* AgScSi2O6 (C2/c): r²SCAN V/N 11.7 Å3/atom
* K2Cr2US6 (C2/m): r²SCAN rigidity modulus 23.1 GPa, Young's modulus 58.7 GPa, Poisson's ratio 0.27, ρ 3.86 g/cm³, bulk modulus B 42.2 GPa, Ranganathan–Ostoja-Starzewski anisotropy index 1.0